Computed values

## TaNbPd (P4/nmm), neutral niobium vacancy (VNb), 24-atom cell
r2SCAN meta-GGA results
average displacement of first-nearest-neighbor atoms away from the defect site: -0.023 Å
largest atomic shift in the host crystal: 0.075 Å

## CrGeO4 (I4_1md), neutral germanium vacancy (VGe), 36-atom cell
r2SCAN meta-GGA results
average displacement of first-nearest-neighbor atoms away from the defect site: 0.131 Å
largest atomic shift in the host crystal: 0.219 Å

## Rb2TeBr4I2 (I4/m), neutral iodine vacancy (VI), 36-atom cell
r2SCAN meta-GGA results
average displacement of first-nearest-neighbor atoms away from the defect site: -0.215 Å
largest atomic shift in the host crystal: 0.215 Å

## Fe2RhNi9 (P4/mmm), neutral rhodium vacancy (VRh), 48-atom cell
GGA-PBEsol results
average displacement of first-nearest-neighbor atoms away from the defect site: -0.051 Å
largest atomic shift in the host crystal: 0.064 Å

## Co3Pt4Ni (I4/mmm), neutral nickel on the cobalt site (NiCo) (next to 4 Ni and 8 Pt), 32-atom cell
r2SCAN meta-GGA results
average displacement of first-nearest-neighbor atoms away from the defect site: -0.001 Å
largest atomic shift in the host crystal: 0.014 Å

## Y2ScInN4 (C2/m), neutral Y vacancy (site 2 of 2), 32-atom cell
r2SCAN meta-GGA results
average displacement of first-nearest-neighbor atoms away from the defect site: 0.154 Å
largest atomic shift in the host crystal: 0.210 Å

## Ru3PtAl4 (R-3m), neutral Ru-on-Al antisite (8-fold site), 32-atom cell
r2SCAN meta-GGA results
average displacement of first-nearest-neighbor atoms away from the defect site: 0.012 Å
largest atomic shift in the host crystal: 0.057 Å

## In5Al3P3As5 (Pm), neutral arsenic on the phosphorus site (AsP) (next to 3 Al and 1 In), 32-atom cell
HSE06 hybrid DFT results
average displacement of first-nearest-neighbor atoms away from the defect site: 0.054 Å
largest atomic shift in the host crystal: 0.072 Å